β-Si$_3$N$_4$(0001) functionalized with NH$_2$ at 6.0/nm² and NH at 6.0/nm², band of the symmetric N-H stretch of weakly hydrogen-bonded NH2 bonded to Si (9 modes per cell), 1.5 nm² surface cell; PBEsol (remark: not checked against measurements); IR intensity per cell from the dynamic dipole normal to the surface 24 km/mol
amorphous SiO$_2$ surface carrying 4.1 × 10¹⁴ OH/cm², band of the O-H stretch of weakly hydrogen-bonded OH bonded to Si (2 modes per cell) at the reacting site after the step O-H* + O-MoCl4* → (O)2MoCl3* + HCl (earlier: MoCl5 binds at O-H and loses Cl as HCl), 1.5 nm² surface cell; rev-vdW-DF2 (remark: not checked against measurements; one small patch, and a learned potential made the glass; the product may have lower forms); IR intensity per cell from the dynamic dipole normal to the surface 130 km/mol